Computed values

CsTaWN4 in P-3m1, (0001) surface by r2SCAN+rVV10 → surface energy 0.19 J/m2
Al<sub>19</sub>Co<sub>8</sub>Li<sub>9</sub> in P-31m, (10-10) slab, no spin by r2SCAN → surface energy 1.40 J/m2
SnTiBa<sub>2</sub>O<sub>6</sub> in Fm-3m by HSE06 → magnetization M 0.00 μB/atom
Sc<sub>3</sub>B<sub>5</sub>O<sub>12</sub> in Pmna by r2SCAN → cell volume per atom 8.4 Å³/atom
Sc3O2Se2 in R-3m by r2SCAN → shear modulus μ 66 GPa, elastic modulus (E) 166 GPa
Na2Sr5Ca4Sn3O4 in Cmmm, (110) surface by r2SCAN+rVV10 → surface energy 0.84 J/m2
CuSiAsS in Pmn2<sub>1</sub> by HSE06 → theoretical minimum vertical gap between the valence and conduction bands 1.33 eV, bandgap calculated with spin–orbit coupling (SOC) 1.32 eV, volumetric mass density 4.26 g/cc, formation energy with respect to competing phases -29 meV atom⁻¹
TcMg<sub>16</sub>As<sub>7</sub>N<sub>24</sub> in P1 by r2SCANh (remark: the magnetic order is undecided) → magnetization M 0.04 μB/atom
Be<sub>3</sub>Zn<sub>2</sub>Te<sub>5</sub> in Cmc2<sub>1</sub> by r2SCAN → magnetization M 0.00 μB/atom
Be<sub>3</sub>ZnTe<sub>4</sub> in P-4m2, H<sub>i</sub> by the study of a defect (r2SCAN, against HSE06's band edges) → defect formation enthalpy at mid-gap E<sub>F</sub> under the growth conditions most favourable to the defect 1.71 eV
ZrHf<sub>4</sub>C<sub>4</sub>N in C2/m by r2SCAN → shear modulus μ 200 GPa, elastic modulus (E) 474 GPa
IrGd<sub>3</sub> in Pnma by r2SCAN+rVV10 (remark: the magnetic order is undecided) → magnetization M 5.74 μB/atom
HfTiCu in P63/mmc by r2SCAN → shear modulus μ 39 GPa, elastic modulus (E) 106 GPa
TaNaCs<sub>2</sub>Te<sub>4</sub> in P4<sub>2</sub>/nnm by r2SCAN+rVV10 → shear modulus μ 7 GPa, elastic modulus (E) 17 GPa
Pd<sub>17</sub>Sr<sub>7</sub> in P-43m by r2SCAN → cell volume per atom 19.7 Å³/atom
MnKSe<sub>2</sub> in I-4m2 by r2SCAN → highest magnetic moment on any atom 3.93 μ_B, volume magnetization μ<sub>0M</sub> 0.44 T, magnitude of the spin polarisation of the Fermi-level density of states 100 %, energy of the lowest non-ferromagnetic order relative to the ferromagnetic state 34 meV per magnetic atom